DFT results

Task: estimate the rVV10 result for SnMgGe2O6 in R3.
Answer: elastic stiffness c33 55.23 GPa, elastic stiffness c44 20.94 GPa and VRH Poisson's ratio 0.232

Q: What does DFT-PBEsol give for Rh3MnTi4 in P4/mmm?
A: The elastic stiffness c33 is 259.2 GPa, the elastic stiffness c44 is 63.51 GPa, the VRH Poisson's ratio is 0.365, the longitudinal sound velocity vl (polycrystalline) is 5.945 km/s, the transverse wave speed cT in a polycrystalline solid is 2.741 km/s and the Debye temperature from elastic wave velocities is 381.8 K.

Q: What does DFT-PBEsol give for MoRu7 in P-6m2?
A: The elastic stiffness c33 is 670.0 GPa, the elastic stiffness c44 is 182.1 GPa, the VRH Poisson's ratio is 0.261, the longitudinal sound velocity vl (polycrystalline) is 6.920 km/s, the transverse wave speed cT in a polycrystalline solid is 3.934 km/s and the Debye temperature from elastic wave velocities is 545.9 K.

Q: What does DFT-PBEsol give for Ag2Y3La in P4/mmm?
A: The elastic stiffness c33 is 66.14 GPa, the elastic stiffness c44 is 36.02 GPa, the VRH Poisson's ratio is 0.274, the longitudinal sound velocity vl (polycrystalline) is 3.620 km/s, the transverse wave speed cT in a polycrystalline solid is 2.020 km/s and the Debye temperature from elastic wave velocities is 225.3 K.

Q: What does DFT-PBEsol give for VNb2TaN4 in P-6m2?
A: The elastic stiffness c33 is 837.1 GPa, the elastic stiffness c44 is 237.5 GPa, the VRH Poisson's ratio is 0.220, the longitudinal sound velocity vl (polycrystalline) is 8.231 km/s, the transverse wave speed cT in a polycrystalline solid is 4.929 km/s and the Debye temperature from elastic wave velocities is 750.6 K.

Task: estimate the DFT-PBEsol result for NiBa2O4 in I4/mmm.
Answer: elastic stiffness c33 165.3 GPa, elastic stiffness c44 36.75 GPa and VRH Poisson's ratio 0.298

Q: What does DFT-PBEsol give for Mn4WTi5 in P4/mmm?
A: The elastic stiffness c33 is 291.3 GPa, the elastic stiffness c44 is 44.43 GPa, the VRH Poisson's ratio is 0.381, the longitudinal sound velocity vl (polycrystalline) is 5.785 km/s, the transverse wave speed cT in a polycrystalline solid is 2.536 km/s and the Debye temperature from elastic wave velocities is 360.0 K.

Task: estimate the DFT-PBEsol result for In2TaTi3 in P4/mmm.
Answer: elastic stiffness c33 149.8 GPa, elastic stiffness c44 91.15 GPa, VRH Poisson's ratio 0.303, longitudinal sound velocity vl (polycrystalline) 4.739 km/s, transverse wave speed cT in a polycrystalline solid 2.519 km/s and Debye temperature from elastic wave velocities 319.4 K